PBEsol predicts that MgLa₂SiO₆ (space group #148) ((0001) plane strained biaxially by -3.6%) has a strain-induced change in total energy of 35.67 meV/atom and an average in-plane stress (tensile positive) of -14.99 GPa.